First-principles data

A Hf atom (in C11H13Hf; bonded to H and 11 C, and to 2 Ru of the surface) of reacted HfCp2Me2 (split into C11H13Hf (on Ru) and CH3 (on Ru)) on Ru(0001) (clean surface) (0.99 nm⁻² coverage) was studied in RPBE ΔSCF on r2SCAN+rVV10 geometries (remark: its lab check passed, but had no case like this; its calibration, in a metal, may not carry over; other products may be lower; less sure for a transition metal in a compound), where its Hf 4f7/2 core-level binding energy relative to E$_{F}$ (calibrated against one experimental peak) equals 15.48 eV.

Within ωB97M-V/SMD//B3LYP-D4 with no outer waters and a literature proton hydration energy, the acid ionization of [Fe(NH$_{3}$)(H$_{2}$O)$_{5}$]³⁺ in water to H⁺ and the conjugate base [Fe(NH$_{3}$)(OH)(H$_{2}$O)$_{4}$]²⁺ (remark: this method missed its lab check; the method's mean absolute error on like measurements is 4.1 log units) is found to have an acidity constant pK_a at 25 °C of -7.3 and a ΔG° of reaction at 25 °C of -41.6 kJ/mol.

adsorption of HCl on Ta-terminated θ-TaN(0001) (bare) (intact molecule, surface coverage 1.12 nm^-2) was studied in rev-vdW-DF2 (remark: the surface is metastable, as it has a lower form; at best metastable, as a reacted form is lower in r2SCAN+rVV10), where its closest bonding distance of adsorbate Cl to surface Ta equals 2.65 Å.

Within r2SCAN+rVV10, CHF$_{3}$ over fluorinated rutile TiO$_{2}$(110) bearing F at 5.2 nm⁻² in terminal and 5.2 nm⁻² in bridging sites (intact molecule, surface coverage 0.87 nm^-2) (remark: the surface is metastable, as it has a lower form) is found to have a net charge of the adsorbed species by Bader partitioning of 0.00 e and an adsorbate-induced shift of the vacuum level of -0.05 eV.

Within one-shot HSE06 on r2SCAN+rVV10 orbitals and geometries, a free-standing fluorite (Fm-3m) CeO$_{2}$(110) slab with 8 cation layers (1 NH$_{3}$(ads) per side per cell, cell area 42 Å²) (remark: not checked against measurements; sensitive to the arrangement of H) is found to have a ΔIP vs. bare film (bulk VBM reference, mean of both surfaces) of -0.62 eV.

Within rev-vdW-DF2, one K atom on suspended single-layer 1H-TaS$_{2}$ with two vertically aligned S vacancies, one per face (adsorption configuration, supercell of 46 atoms excluding the adatom) is found to have a work function of the atom-bearing side of 4.80 eV.

cubic LaPt$_{4}$In (F$\bar{4}$3m) (r²SCAN geometry) was studied in r2SCAN + Boltzmann transport with a constant relaxation time (remark: this method missed its lab check on Hall coefficients for a constant mean free path; the mean Hall coefficient's sign depends on the scattering that is assumed), where its ordinary R$_{H}$ at 295 K (low-field limit, negative if electron-like) equals 2.77 ×10⁻¹⁰ m³/C.

Within ωB97X-D3(BJ), gaseous AuCl3⁻ (doublet, anion of: gold trichloride) is found to have a harmonic frequency ω_1 (of 6 modes, lowest first) of 78 cm⁻¹, a harmonic frequency ω_2 (of 6 modes, lowest first) of 98 cm⁻¹, a harmonic frequency ω_3 (of 6 modes, lowest first) of 105 cm⁻¹, a harmonic frequency ω_4 (of 6 modes, lowest first) of 274 cm⁻¹, a harmonic frequency ω_5 (of 6 modes, lowest first) of 323 cm⁻¹ and a harmonic frequency ω_6 (of 6 modes, lowest first) of 340 cm⁻¹.